Calculated properties

## RuAl(110) [Pm-3m]/K2S(111) [Fm-3m] stack, coincidence cell 3
r2SCAN+rVV10 with HSE06 band edges results
remark: this method failed a lab check: a barrier's change between two metals on one substrate
barrier height ΦBn: 1.81 eV
barrier height ΦBp: 1.54 eV

## ZrOS(110) [P2_13] with an AlP(110) [F-43m] overlayer
r2SCAN+rVV10 results
interfacial work of separation: 1.63 J m⁻²
minimum distance across the interface d_min: 1.91 angstrom
dipole-induced potential shift at the interface: 0.770 eV